First-principles data

When In$_{3}$AgRh$_{2}$La$_{3}$ (space group P$\bar{6}$2m) is calculated with r2SCAN meta-GGA, the color coordinate L* is 78, the redness (a*) is 1, the yellowness (b*) is 2 and the CIE 1976 a,b chroma is 2.